Calculated properties

Formula	Symmetry	Theory	Result
BaRhO3	R-3m	r2SCAN	minimum rhodium–oxygen bond distance d_min 1.98 angstrom; minimum barium–oxygen bond distance d_min 2.87 angstrom
tetragonal MnPtAu2	I4/mmm, tetragonal	r2SCAN	minimum manganese–platinum bond distance d_min 2.71 angstrom; minimum platinum–gold bond distance d_min 2.84 angstrom; shortest Au–Au bond length 2.85 angstrom
cubic ThPtPb	F-43m, cubic	r2SCAN	minimum platinum–lead bond distance d_min 2.97 angstrom; minimum thorium–platinum bond distance d_min 2.97 angstrom
orthorhombic MgHf2O5	Cmcm, orthorhombic	r2SCAN	minimum hafnium–oxygen bond distance d_min 1.97 angstrom; minimum magnesium–oxygen bond distance d_min 2.00 angstrom
orthorhombic Ba2PdAu3	Pmm2, orthorhombic	r2SCAN	minimum palladium–gold bond distance d_min 2.70 angstrom; shortest Au–Au bond length 2.79 angstrom; minimum barium–gold bond distance d_min 3.40 angstrom; minimum barium–palladium bond distance d_min 3.41 angstrom
triclinic La6CoIn2N	P-1, triclinic	r2SCAN	minimum lanthanum–nitrogen bond distance d_min 2.50 angstrom; minimum lanthanum–cobalt bond distance d_min 2.57 angstrom; minimum lanthanum–indium bond distance d_min 3.47 angstrom
monoclinic BaPt2In2	C2/c, monoclinic	r2SCAN	minimum platinum–indium bond distance d_min 2.67 angstrom; minimum barium–platinum bond distance d_min 3.38 angstrom
monoclinic LaAg2Sn2	P2_1/m, monoclinic	r2SCAN	minimum silver–tin bond distance d_min 2.65 angstrom; minimum lanthanum–tin bond distance d_min 3.47 angstrom
TmTl	Pm-3m	r2SCAN	minimum thulium–thallium bond distance d_min 3.23 angstrom
cubic Ra2FeThO6	Fm-3m, cubic	r2SCAN+U	minimum iron–oxygen bond distance d_min 2.00 angstrom; minimum thorium–oxygen bond distance d_min 2.28 angstrom; minimum radium–oxygen bond distance d_min 3.03 angstrom
BaCrV2O8	P-3m1	r2SCAN+U	minimum vanadium–oxygen bond distance d_min 1.65 angstrom; minimum chromium–oxygen bond distance d_min 1.88 angstrom; minimum barium–oxygen bond distance d_min 2.81 angstrom
tetragonal CoPt2Zn	I4/mmm, tetragonal	r2SCAN	minimum cobalt–platinum bond distance d_min 2.66 angstrom; minimum platinum–zinc bond distance d_min 2.66 angstrom
tetragonal Pd9AuGa2	P4/mmm, tetragonal	r2SCAN	minimum palladium–gallium bond distance d_min 2.69 angstrom; shortest Pd–Pd bond length 2.71 angstrom; minimum palladium–gold bond distance d_min 2.81 angstrom
monoclinic Sr(BF4)F	C2/c, monoclinic	r2SCAN	minimum boron–fluorine bond distance d_min 1.40 angstrom; minimum strontium–fluorine bond distance d_min 2.30 angstrom
orthorhombic Ba2CaCu4O8	Cmmm, orthorhombic	r2SCAN	minimum copper–oxygen bond distance d_min 1.81 angstrom; minimum calcium–oxygen bond distance d_min 2.45 angstrom; minimum barium–oxygen bond distance d_min 2.73 angstrom
rhombohedral LaYTeS	R3m, rhombohedral	r2SCAN+rVV10	minimum yttrium–sulfur bond distance d_min 2.79 angstrom; minimum lanthanum–sulfur bond distance d_min 2.87 angstrom; minimum yttrium–tellurium bond distance d_min 3.14 angstrom
orthorhombic TbFe2Al10	Cmcm, orthorhombic	r2SCAN	minimum iron–aluminum bond distance d_min 2.50 angstrom; shortest Al–Al bond length 2.55 angstrom; minimum terbium–aluminum bond distance d_min 3.09 angstrom
orthorhombic Y3Sc2Ag3	Immm, orthorhombic	r2SCAN	minimum scandium–silver bond distance d_min 2.90 angstrom; minimum yttrium–silver bond distance d_min 3.12 angstrom
tetragonal Co2ZnGa	P4/mmm, tetragonal	r2SCAN	minimum cobalt–gallium bond distance d_min 2.47 angstrom; minimum cobalt–zinc bond distance d_min 2.50 angstrom
tetragonal Pd5AuAl	P4/mmm, tetragonal	r2SCAN	minimum palladium–aluminum bond distance d_min 2.47 angstrom; minimum palladium–gold bond distance d_min 2.83 angstrom
monoclinic Y6AlTe3Se2	C2/m, monoclinic	r2SCAN+rVV10	minimum yttrium–aluminum bond distance d_min 2.86 angstrom; minimum yttrium–selenium bond distance d_min 2.88 angstrom; minimum yttrium–tellurium bond distance d_min 3.09 angstrom
monoclinic Pd7In5	C2/m, monoclinic	r2SCAN	minimum palladium–indium bond distance d_min 2.60 angstrom
cubic RbSi	P-43n, cubic	r2SCAN	shortest Si–Si bond length 2.41 angstrom; minimum rubidium–silicon bond distance d_min 3.46 angstrom
Tl4OsO5	I4	r2SCAN+rVV10	minimum osmium–oxygen bond distance d_min 1.70 angstrom; minimum thallium–oxygen bond distance d_min 2.42 angstrom
Na2MgZnF6	P21/c	r2SCAN	minimum magnesium–fluorine bond distance d_min 1.98 angstrom; minimum zinc–fluorine bond distance d_min 2.03 angstrom; minimum sodium–fluorine bond distance d_min 2.27 angstrom
orthorhombic NiZrSnSe3	Cmcm, orthorhombic	r2SCAN+rVV10	minimum nickel–selenium bond distance d_min 2.41 angstrom; minimum zirconium–selenium bond distance d_min 2.66 angstrom; minimum nickel–tin bond distance d_min 2.73 angstrom
tetragonal MgFeP	P4/nmm, tetragonal	r2SCAN	minimum iron–phosphorus bond distance d_min 2.45 angstrom; minimum magnesium–phosphorus bond distance d_min 2.61 angstrom
SmNiSb	F-43m	r2SCAN	minimum nickel–antimony bond distance d_min 2.78 angstrom; minimum samarium–nickel bond distance d_min 2.78 angstrom
tetragonal BaZn12	I4/mmm, tetragonal	r2SCAN	shortest Zn–Zn bond length 2.57 angstrom; minimum barium–zinc bond distance d_min 3.29 angstrom
monoclinic KNa2NiO2	P2_1/c, monoclinic	r2SCAN	minimum nickel–oxygen bond distance d_min 1.76 angstrom; minimum sodium–oxygen bond distance d_min 2.35 angstrom; minimum potassium–oxygen bond distance d_min 2.75 angstrom
orthorhombic GaAsO4	Cmcm, orthorhombic	r2SCAN	minimum arsenic–oxygen bond distance d_min 1.66 angstrom; minimum gallium–oxygen bond distance d_min 1.88 angstrom
orthorhombic YbAlO3	Pnma, orthorhombic	r2SCAN	minimum aluminum–oxygen bond distance d_min 1.89 angstrom; minimum ytterbium–oxygen bond distance d_min 2.20 angstrom